DFT results

| Formula | Case | Functional | Remark | ZPE(pre-reaction complex) − ZPE(free molecule) − ZPE(empty glass) [eV] | Change in zero-point energy on reaction (from the free molecule and the empty glass) [eV] |
|---|---|---|---|---|---|
| GeSe<sub>2</sub> in the amorphous state | reaction Ge-Se + H2O → Ge-OH + H-Se of one molecule with one Ge-Se bond, single typical site: bond length 2.4 Å, Ge under attack with 4 Se neighbors, departing Se with 2 Ge neighbors and a bond angle of 101° | r²SCAN+rVV10 | a learned potential made the glass | 0.05 | -0.02 |